Computed values

r²SCAN+U run on FeZrCl₆ in P3̄1c, trigonal finished: density = 2.79 g/cm³, energy above competing phases = -5 meV/atom
r2SCAN run on KCaPd₂H₆ in Fm3̄m, cubic finished: density = 4.77 g/cm³, energy above competing phases = 8 meV/atom, cohesive energy = 2.93 eV/atom, states at Fermi level = 0.15 per eV per atom
r2SCAN run on Na₃PSe₄ (sodium tetraselenophosphate) in P4̄2₁c, tetragonal finished: density = 3.52 g/cm³, energy above competing phases = -23 meV/atom, cohesive energy = 3.00 eV/atom
r2SCAN run on ScMn₂B₂ in I4/mmm, tetragonal, non-spin-polarized finished: density = 5.70 g/cm³, cohesive energy = 4.91 eV/atom, states at Fermi level = 1.106 per eV per atom
r2SCAN run on Fe₂Ir in I4/mmm, tetragonal finished: density = 12.97 g/cm³, energy above competing phases = 11 meV/atom, cohesive energy = 5.65 eV/atom, states at Fermi level = 0.50 per eV per atom
r²SCAN+U+rVV10 run on CuFeCl₆ in R3, rhombohedral finished: density = 3.09 g/cm³, energy above competing phases = 19 meV/atom
r²SCAN+rVV10 run on Sn₂SbSe₂I₃ in Cmc2₁, orthorhombic finished: density = 5.42 g/cm³, energy above competing phases = 65 meV/atom, cohesive energy = 2.82 eV/atom
r2SCAN run on CaGe2 in I41/amd finished: density = 4.48 g/cm³, cohesive energy = 3.71 eV/atom, states at Fermi level = 0.35 per eV per atom
r2SCAN run on β-silver telluride in P2₁/c, monoclinic finished: density = 8.25 g/cm³, cohesive energy = 2.76 eV/atom, states at Fermi level = 0.01 per eV per atom [observed: density 8.4 g/cm³ (hessite, calculated from X-ray cell), cohesive energy 2.82 eV per atom (heats of formation)]
r2SCAN run on LiCaAgC₄ in C2, monoclinic finished: density = 2.90 g/cm³, energy above competing phases = 395 meV/atom, cohesive energy = 5.04 eV/atom
r2SCAN run on NbZn in Pm3̄m, cubic finished: density = 8.24 g/cm³, energy above competing phases = 259 meV/atom, cohesive energy = 3.88 eV/atom, states at Fermi level = 0.79 per eV per atom
r²SCAN+U run on BaYMn₂O₅ in P4/nmm, tetragonal finished: density = 5.86 g/cm³, energy above competing phases = -30 meV/atom, states at Fermi level = 0.07 per eV per atom